Computed values

## MnTi3C2As2 (P3m1), B substituting for C (next to 3 Mn and 3 Ti), 1 in 8
HSE results
remark: doubtful: it includes the strain energy of another functional's geometry
substitution energy E_sub: 0.2 eV

## hexagonal Cu₄Sc₃Si₂ (P6̄2m), (101̄0)-oriented surface, thickness t = 5.5 Å
r²SCAN results
average nearest-neighbor distance: 2.514 Å
distance between the top and bottom atomic planes of the slab: 4.446 Å
smallest interatomic separation: 2.445 Å

## monoclinic Sc₄PSe₂S (P2/m)
vdW-DF-cx results
density of states within about 0.4 eV of the Fermi energy: 0.471 states/eV per atom

## tetragonal Pd₂Ca₄N (I4/mmm), (1 0 0)-oriented surface, thickness t = 11.7 Å
vdW-DF2 results
work function Φ: 3.2 eV

## tetragonal Cu₈Ge (I4/mmm), (1 0 0)-oriented surface, thickness t = 3.8 Å
r²SCAN results
average nearest-neighbor distance: 2.415 Å
distance between the top and bottom atomic planes of the slab: 2.375 Å
smallest interatomic separation: 2.364 Å

## Ba2Pd6SiP (R-3m), neutral P interstitial, 30-atom cell
r2SCAN-L results
density of states within about 0.4 eV of the Fermi energy: 0.349 states/eV per atom

## monoclinic In₅P₂As₂Sb (Cm), neutral In-site vacancy (next to 2 As and 2 P), cell size N_atoms = 30
HSE results
theoretical largest energy gap near the Fermi level: 0.532 eV
theoretical electronic gap between occupied and empty levels: 0.000 eV

## Ca4PdIn (C2/c), (001) surface, 8.4 Å film
r²SCAN results
specific surface energy: 0.7 J/m2

## rhombohedral Fe₂LaSi (R3m), (112̄0)-oriented surface, thickness t = 5.9 Å
HSE12s results
remark: doubtful
work function Φ: 3.6 eV

## rhombohedral ZrVCN (R3̄m), (112̄0)-oriented surface, thickness t = 7.7 Å
vdW-DF3-opt1 results
density of states within about 0.2 eV of the Fermi energy: 0.561 states/eV per atom

## monoclinic Ga₃BP₂Sb₂ (Cm)
GGA-PBEsol results
atomic volume: 22 Å3/atom

## AlGaTeSe4 (I-4)
r²SCAN results
direction-averaged hole mass mh (harmonic mean): 0.977 m_0
G_VRH: 21.34 GPa
Young's modulus E in the Hill approximation: 48.32 GPa
energy relative to the composition-weighted average of Al₂TeSe₄ and Ga₂TeSe₄ in their I4/m forms: 1.874 meV per atom
isotropic Poisson ratio (VRH): 0.132
longitudinal wave velocity of the polycrystalline aggregate: 3.248 km s⁻¹

## tetragonal PtW₄Ta₅ (P4/mmm)
HSE12 results
theoretical band gap: 0.0 eV

## orthorhombic Mo₃Nb₂Ta (Amm2), (0 1 0)-oriented surface, thickness t = 9.6 Å
WC results
work function Φ: 3.4 eV

## tetragonal AlPd₅Hf (P4/mmm)
MS-PBEl results
density of states within about 0.4 eV of the Fermi energy: 0.239 states/eV per atom

## rhombohedral Cu₃Co₄ (R3̄m), (112̄0)-oriented surface, thickness t = 3.7 Å
GGA-PBEsol results
specific surface energy: 2.5 J/m2